First-principles data

| compound | symmetry | system | method | remark | result |
|---|---|---|---|---|---|
| an isolated pair of neutral Nb and Cd atoms | - | lowest electronic state found, relative to the separate atoms | scalar-relativistic MP2 | not checked against measurements | interaction energy at a separation of 1.6 Å 19.04 eV; interaction energy at a separation of 1.8 Å 8.685 eV; interaction energy at a separation of 2 Å 3.573 eV; interaction energy at a separation of 2.2 Å 1.278 eV; interaction energy at a separation of 2.6 Å -0.261 eV; interaction energy at a separation of 2.8 Å -0.417 eV |
| CHC* → CH* + C* on Al-terminated RuAl(100) | - | - | rev-vdW-DF2 | this method missed its lab check | E_a from the adsorbed reactant 1.72 eV |
| acid dissociation [Ti(H3SiO4)(OH)(H2O)4]²⁺ ⇌ [Ti(H3SiO4)(OH)2(H2O)3]⁺ + H⁺ in water | - | ligand, in any protonation state: silicate | ωB97M-V/SMD//B3LYP-D4 with 12 explicit outer waters plus a DLPNO-CCSD(T) correction found without them | the same calculation in ωB97M-V/SMD missed its lab check; the method's mean absolute error on like measurements is 1.9 log units | dissociation constant (pKa, 25 °C) 3.1 |
| Sr-doped m-ZrO2 (P21/c), 3.12 cat% Sr, with 1.56% compensating O vacancies | - | clamped to the polar phase's (001) plane at +2% biaxial strain, in its own lowest orientation, one quasi-random Zr31SrO63 cell | r2SCAN+rVV10 | not checked against measurements | energy relative to the polar orthorhombic Pca2_1 film -50.5 meV per formula unit |
| AlN with 8.33% cation-site La doping in the layered-hexagonal (h-BN-type) phase, layers held planar | - | clamped to the wurtzite phase's (0001) plane at -2% biaxial strain, one quasi-random Al44La4N48 cell | r2SCAN+rVV10 | not checked against measurements | total energy difference with respect to the wurtzite-phase film 549.2 meV per formula unit |
| bare cubic TaN(100), distorted versus amorphous SiO2 with 4.1 OH per nm² | - | initial uptake of methoxo(methyl)bis(methylcyclopentadienyl)hafnium with no inhibitor, precursor at 10 Pa | transition-state theory on optB88-vdW//r2SCAN+rVV10 (no better than guessing on published processes) | r2SCAN+rVV10 missed its lab check on sticking probabilities; first steps on ideal surfaces, not a film's selectivity; one patch of a glass that a learned potential made; the limits are for a further step that takes 1 s or no time; the reference surface relaxed to a lower form; the slab has a lower form; this approach missed its lab check on selectivity; uptake on TaN(100) may be too high | lower bound of log10 of the TaN(100)-to-SiO2 uptake-rate ratio at 350 °C -2.5; upper-bound log10 uptake-rate ratio TaN(100)/SiO2 at 350 °C 0.1 |
| nitrogen-on-oxygen substitutional defect in amorphous indium-gallium-zinc oxide (In:Ga:Zn molar ratio of 1:4:1) | - | at an O site originally bonded to Ga at 1.83 Å, Ga at 1.92 Å, Ga at 2.15 Å, Fermi level at the conduction band minimum, against ½N2 and ½O2 | HISS | a learned potential made the glass; not checked against measurements, and a related check on crystals missed; one site in one model; includes a lasting rearrangement of the glass | defect formation energy, q = +1 6.01 eV |
| interstitial O in amorphous In-Zn oxide (In:Zn = 1:3) | - | at a site where it rests at charge 0 as a peroxide ion, with O bonded to Zn at 2.06 Å, Zn at 2.06 Å, In at 2.40 Å, and O bonded to Zn at 1.96 Å, Zn at 2.16 Å, Zn at 2.24 Å | r2SCAN | a learned potential made the glass; not checked against measurements, and a related check on crystals missed; a single hole may be bound too weakly; one site in one model; includes a lasting rearrangement of the glass; a lower form of another sort isn't counted; the holes would rather be in the valence band | effective U parameter (correlation energy) -1.65 eV |
| bond scission of adsorbed CH3CHCHC that gives CH3CCHC* and H* on ruthenium (10-11) | - | - | rev-vdW-DF2 | - | r(C···H) of the scissile bond in the transition structure 1.54 Å; magnitude of the imaginary frequency at the transition state in the rigid-slab approximation 885 1/cm; total net Bader charge of the adsorbed species in the TS geometry -0.81 e; E_ZPE(TS) − E_ZPE(IS) -0.18 eV |
| a-HfO2/a-SiO2 MIM structure (TiN(001) electrodes, added O dose of 1.7 × 10¹⁴ atoms/cm²) | - | Hf atom (bonded to 5 O at 2.02 to 2.19 Å, 1 F at 2.14 Å and 1 N at 2.19 Å; bonded to the added F; 2.2 Å into the amorphous HfO2 from the electrode's outer plane) at interstitial F (1.8 Å into the amorphous HfO2 from the electrode's outer plane) in a stack | LAK ΔSCF on r2SCAN geometries | atoms' shifts narrowly missed their lab check; one small model of the interface; includes a wider rearrangement of the stack; without the defect, a final state screened by an electron from the metal, up to 1 eV under the poorly screened one; a final state screened by an electron from the metal, up to 1 eV under the poorly screened one; the frozen core made Hf's shifts 21% too large in test molecules | Hf 4f binding energy shift with respect to the same atom without the defect 0.47 eV |
| InGaZnO4 | P2/m | nearest-neighbor F_i–F_i pair, Ga and Zn ordered in rows, charge 0, on the O site with 2 Ga at 1.89 to 1.90 Å and 2 Zn at 1.99 to 2.34 Å | r2SCAN | such values missed their lab check, which had only other elements | initial-state Ga 2p BE shift vs. pristine bulk (one atom at 2.1 Å from the defect center, lower-valued of 2 distinct environments there) -0.16 eV; initial-state Ga 2p core-level binding energy shift relative to the pristine crystal for an atom 2.1 Å from the defect center (higher value of 2 inequivalent site types at that distance) 0.15 eV; initial-state Zn 2p core-level shift ΔE_B with respect to the perfect crystal for the atom at 2.3 Å from the defect centre 0.22 eV; initial-state Zn 2p core-level shift ΔE_B with respect to the perfect crystal for the atom at 2.6 Å from the defect centre 0.17 eV; initial-state In 3d core-level shift ΔE_B with respect to the perfect crystal for the atom at 3.4 Å from the defect centre 0.20 eV; initial-state Zn 2p core-level shift ΔE_B with respect to the perfect crystal for the atom at 3.5 Å from the defect centre -0.08 eV |
| the reaction CoCl* → Co* + Cl* on Co/Si-terminated CoSi(100) | - | - | harmonic transition-state theory on r2SCAN+rVV10//rev-vdW-DF2 | the same calculation in rev-vdW-DF2 missed its lab check on barriers; the energy of spin polarization is rev-vdW-DF2's; the slab's lower magnetic state isn't used | 200 °C forward rate constant, log10(k/s⁻¹) 3.1; 300 °C forward rate constant, log10(k/s⁻¹) 4.8; 400 °C forward rate constant, log10(k/s⁻¹) 5.9; common logarithm of the rate constant of the back reaction in s⁻¹ per site, at 300 °C and unit coverages 12.5 |